DFT results

Formula & Symmetry & Case & Functional & Remark & Result \\
\hline
half-Heusler TbNiSb & F-43m & - & r2SCAN meta-GGA & 4f levels left out & ∂E_g/∂p 6.4 meV/GPa; calculated slope of E_g versus the natural logarithm of volume -0.63 eV; calculated V(∂E_g^dir/∂V) -1.73 eV; bulk modulus B 99.4 GPa \\
C2 Ge1 P1 Ti4 & No. 187 & - & r2SCAN meta-GGA & - & compression modulus 177 GPa \\
Cr1 Te2 Zr6 & No. 189 & - & r2SCAN meta-GGA & - & zirconium 4d density of states at the Fermi energy per eV per zirconium atom 0.81; chromium 3d density of states at the Fermi energy per eV per chromium atom 0.59; tellurium 5s density of states at the Fermi energy per eV per tellurium atom 0.007; tellurium 5p density of states at the Fermi energy per eV per tellurium atom 0.051 \\
C16H6AuCuF10N2 & No. 1 & - & r2SCAN+rVV10 & - & splitting of the top two valence bands 0.44 eV \\
Al2 Cu1 Yb1 & No. 166 & - & r2SCAN meta-GGA & - & 3p orbital population per Al atom (occupied states) 2.3; mean energy of the filled aluminum 3p states measured from the Fermi level -3.18 eV \\
Au5 Pd6 Zr1 & No. 65 & - & r2SCAN meta-GGA & - & resistivity–mean free path product along the worst axis 18.6 ×10⁻¹⁶ Ω m² \\
Br1 Fe1 O2 & No. 13 & - & r2SCAN+U & - & largest on-site spin moment (sphere-integrated) 4.00 μ_B \\
F6 Fr2 Rb1 Zn1 & No. 225 & - & r2SCAN meta-GGA & - & average QTAIM atomic volume of Fr 38.0 Å3; average QTAIM atomic volume of Rb 23.1 Å3; average QTAIM atomic volume of Zn 7.4 Å3; average QTAIM atomic volume of F 15.3 Å3 \\
Np2 O5 & No. 13 & 237Np Mössbauer resonance & r2SCAN meta-GGA & - & site-averaged isomer shift δ_IS (rel. to NpAl2) -28 mm/s \\
KCmMo2O8 & No. 82 & - & r2SCAN shifted to the HSE06 gap & - & static refractive index n(0) 2.06; clamped-ion dielectric permittivity ε(∞) 4.24; refractive index at 589 nm 2.11; optical anisotropy Δn in the long-wavelength limit 0.057; 589 nm birefringence 0.062; V_d 29 \\
MnC5O5I & Cmcm & - & r2SCAN+U+rVV10 & - & calculated energy band gap 2.9 eV \\
Bi1 In1 Sc6 & No. 123 & - & r2SCAN meta-GGA & - & plasma energy 2.53 eV; square root of the mean-square Fermi velocity 2.95 ×10⁵ m/s; ρλ 25.3 ×10⁻¹⁶ Ω m²; plasma frequency along the direction where it is lowest 2.32 eV; Drude plasma energy (maximum over directions) 2.62 eV; electrical resistivity times electron mean free path (ρ·λ) for transport along the best axis 23.0 ×10⁻¹⁶ Ω m² \\
Ni1 Sb2 Y2 & No. 194 & - & HSE06 hybrid DFT & - & calculated fundamental gap including spin–orbit effects 0.00 eV \\
C3H6N8 & P-1 & - & r2SCAN+rVV10 & - & avg. Bader charge (C) 1.61 e; avg. Bader charge (H) 0.47 e; avg. Bader charge (N) -0.96 e \\
Ba2 Cu1 Ga7 & No. 115 & - & r2SCAN meta-GGA & - & resistivity–mean free path product along the worst axis 40.0 ×10⁻¹⁶ Ω m² \\
Hf4 In3 Mn1 & No. 123 & - & r2SCAN meta-GGA & - & slope of ln(magnetic moment) vs. ln(volume) 1.25; bulk modulus B 103 GPa \\
Al8 Eu1 Fe4 & No. 139 & - & r2SCAN meta-GGA & - & reflectivity (450 nm) 49 %; reflectivity (550 nm) 47 %; reflectivity (633 nm) 50 %; reflectivity (650 nm) 51 % \\
La4RuCu & C2/c & - & r2SCAN meta-GGA & - & reflectivity (450 nm) 47 %; reflectivity (550 nm) 51 %; reflectivity (633 nm) 50 %; reflectivity (650 nm) 50 % \\
Br8 K1 La2 Na1 & No. 10 & - & r2SCAN+rVV10 shifted to the HSE06 gap & - & direct optical absorption onset E_onset at 1 μm⁻¹ 4.83 eV; calculated absorption threshold measured from the band-gap energy 0.07 eV; direct optical absorption onset E_onset at 10 μm⁻¹ 5.09 eV; α at 589 nm (direct transitions only) 0.00 per μm; maximum theoretical PV efficiency for a 0.5-micrometer-thick absorber (direct absorption only) 0.0 % \\
Au1 Fe2 Pt1 & No. 123 & - & r2SCAN meta-GGA & - & magnetisation μ_0M 1.34 T; spin polarization ratio at the Fermi level -61 % \\
Cu4 Lu3 Si4 & No. 71 & - & r2SCAN meta-GGA & - & interband imaginary permittivity ε″ at 3 eV 16; interband imaginary permittivity ε″ at 5 eV 9.4 \\
Ca1 Ga1 Ir1 La1 & No. 38 & - & r2SCAN meta-GGA & - & abs(C_Q) for La 24.6 MHz; maximum lanthanum nuclear quadrupole resonance (NQR) frequency 4.93 MHz; electric field gradient V_zz at Ga 5.40 ×10²¹ V/m²; quadrupole asymmetry parameter for gallium 0.03; abs(C_Q) for Ga 22.3 MHz; maximum gallium nuclear quadrupole resonance (NQR) frequency 11.2 MHz \\
C10H28Cl4P4Si & No. 2 & - & r2SCAN+rVV10 & - & ∂E_g/∂p 34.6 meV/GPa; calculated slope of E_g versus the natural logarithm of volume -0.37 eV; calculated V(∂E_g^dir/∂V) -0.61 eV; bulk modulus B 10.7 GPa \\
Cu6 Ge1 Pd2 & No. 12 & - & r2SCAN meta-GGA & - & heat of formation -0.1 eV atom⁻¹ \\
C10H10ClN3O2S & No. 9 & - & r2SCAN+rVV10 & - & splitting of the top two valence bands 0.01 eV \\
Al1 Pd4 Si3 Y2 & No. 115 & - & r2SCAN meta-GGA & - & hyperbolic spectral bandwidth Δ(ħω) 0.00 eV; avg. Im ε_inter for λ from 800 to 2500 nm 30 \\
KYRuH6 & F-43m & - & r2SCAN meta-GGA & - & splitting of the top two valence bands 0.00 eV \\
Sc5Ni9Si7 & P-6 & - & r2SCAN meta-GGA & - & plasma energy 1.32 eV; square root of the mean-square Fermi velocity 1.64 ×10⁵ m/s; ρλ 50.3 ×10⁻¹⁶ Ω m²; plasma frequency along the direction where it is lowest 1.20 eV; Drude plasma energy (maximum over directions) 1.53 eV; electrical resistivity times electron mean free path (ρ·λ) for transport along the best axis 36.8 ×10⁻¹⁶ Ω m² \\
C4H5IN4O2 & No. 2 & - & r2SCAN+rVV10 & - & electric field gradient V_zz at I 137 ×10²¹ V/m²; quadrupole asymmetry parameter for iodine 0.14; abs(C_Q) for I 2277 MHz; maximum iodine nuclear quadrupole resonance (NQR) frequency 681 MHz \\
CaGa2Ge2 & P-3m1 & - & r2SCAN meta-GGA & - & resistivity–mean free path product along the worst axis 70.2 ×10⁻¹⁶ Ω m² \\
Ag6 Ba2 Sr1 & No. 191 & - & r2SCAN meta-GGA & - & average QTAIM atomic volume of Ba 28.4 Å3; average QTAIM atomic volume of Sr 21.9 Å3; average QTAIM atomic volume of Ag 30.1 Å3 \\
Ca1 O6 Ra2 Se1 & No. 225 & - & r2SCAN + spin-orbit coupling & - & spin-orbit split-off energy 0.018 eV; energy separation of the spin-split valence bands 0.00 meV; VB spin-splitting coefficient α 0.00 eV Å; spin-splitting energy ΔE (CB) 0.00 meV; conduction-band spin-splitting coefficient α 0.00 eV Å \\